Computed values

Within r2SCAN+rVV10, a zero-bias junction of w-Zn₀.₆₇Mg₀.₃₃O(0001) with Ti-terminated TiN(111) on both sides (8 cation planes thick, ordered alloy with zigzag chains of the rarer cation, rock-salt TiN strained to fit the film, single domain, at the interface that the polarization points toward) (remark: not checked against measurements; the electrode is strained by up to 6.1%; an interface reacted; the film reconstructed here) is found to have a N_contacts/A for Zn(film)–Ti(electrode) of 11.0 per nm², a shortest Zn(film)–Ti(electrode) distance of 3.02 Å and a mean contact distance d(Zn_film–Ti_electrode) of 3.03 Å.